DFT results

## SnPbSi2CGe3 (Pmm2, #25), 1/1 superlattice
MACE-MPA-0 (machine-learned potential) results
θD^el: 159.4 K